formula, symmetry, functional, remark, result
bilayer with TeO2 on top of SnS2, -, r2SCAN+rVV10 with HSE06 band edges, -, barrier height for electrons going from SnS2 to TeO2 1.97 eV
I-42d CuAlTe2 (001) grown on I41/amd HfSiO4 (110), -, r2SCAN+rVV10, -, W_sep 0.123 J m-2; closest atomic contact across the interface 3.31 angstrom; interface dipole potential -0.0341 eV
"I-42d CuAlTe2 (110)/Pm-3m BaSnO3 (100) interface, coincidence cell 3", -, r2SCAN+rVV10 with HSE06 band edges, -, barrier height for holes going from CuAlTe2 to BaSnO3 2.72 eV; barrier height for electrons going from BaSnO3 to CuAlTe2 2.25 eV
Pnma SnS (100)/R-3m RbTbSe2 (10-11) interface, -, r2SCAN+rVV10 with HSE06 band edges, 4f levels left out, barrier height for holes going from SnS to RbTbSe2 0.963 eV; barrier height for electrons going from RbTbSe2 to SnS -0.347 eV
R-3m NaHoS2 (10-14) grown on Fm-3m RbF (100), -, r2SCAN+rVV10, -, W_sep 0.734 J m-2; closest atomic contact across the interface 2.25 angstrom; interface dipole potential 3.01 eV
P212121 BaSiO3 (001) grown on Pm-3m BaSnO3 (100), -, r2SCAN+rVV10, -, W_sep 1.02 J m-2; closest atomic contact across the interface 2.13 angstrom
monolayer SnSe2 on Nb2CS2, -, r2SCAN+rVV10 with HSE06 band edges, "this method failed a lab check: a barrier's change between two contacts, against spectra", electron Schottky barrier 0.631 eV; hole Schottky barrier 0.804 eV
Aem2 Bi2TeO5 (100)/P63/mmc MoSe2 (0001) interface, -, r2SCAN+rVV10 with HSE06 band edges, -, barrier height for holes going from Bi2TeO5 to MoSe2 -0.730 eV; barrier height for electrons going from MoSe2 to Bi2TeO5 0.956 eV
"junction between BaxPb1−xSnO3 (x = 0.5) and YInO3, (001) orientation, at the in-plane lattice constant of KTa0.75Nb0.25O3", -, a dielectric-dependent hybrid + SOC, this method failed a lab check: barrier for electrons, barrier height for electrons going from Ba0.5Pb0.5SnO3 to YInO3 1.70 eV
P3121 BiPO4 (0001) grown on Fd-3m Ge (111), -, r2SCAN+rVV10, -, W_sep 1.23 J m-2; closest atomic contact across the interface 1.87 angstrom; interface dipole potential -0.228 eV
monolayer HfSe2 on V(110), -, r2SCAN+rVV10, the sheet didn't stay whole, unrelaxed W_sep 2.04 J m-2; interlayer spacing at the contact 2.03 angstrom; contact work function 5.05 eV; change in E_vac after adding the 2D layer -0.366 eV
Pnma PdGe (111) grown on Fm-3m CaF2 (111), -, r2SCAN+rVV10, this method failed a lab check: work of separation, W_sep 0.475 J m-2
MgxBe1−xO (x = 0.6)/GaN insulator-semiconductor interface, -, r2SCAN, a learned potential made the glass, dielectric film density 2.73 g/cm3; optical dielectric constant of the insulator 2.76
AgNbHf, No. 129, r2SCAN, -, work of adhesion at the interface with Ru(0001) calculated with the r2SCAN functional 2.66 J m-2; interfacial energy with Ru(0001) (r2SCAN) 1.61 J m-2; wetting ratio W_ad/2γ with Ru(0001) (r²SCAN) 0.472
Im-3m Cr (110) grown on P63/m LaBr3 (10-10), -, r2SCAN+rVV10, this method failed a lab check: work of separation, W_sep 0.673 J m-2
"Pm-3m MgAu(110) on Fm-3m MgO(100), fit 2", -, r2SCAN+rVV10, this method failed a lab check: work of separation, W_sep 0.612 J m-2